Computed values

HSE run on HfZrO4 (P-1), Re on Zr's site, an ordered alloy finished: minimum Re–O interatomic distance in charge state +3 = 1.80 angstrom, off-center displacement of Re (charge state +3) = 0.04 angstrom, minimum Re–O interatomic distance in charge state +2 = 1.85 angstrom, off-center displacement of Re (charge state +2) = 0.04 angstrom, minimum Re–O interatomic distance in charge state +1 = 1.95 angstrom, off-center displacement of Re (charge state +1) = 0.05 angstrom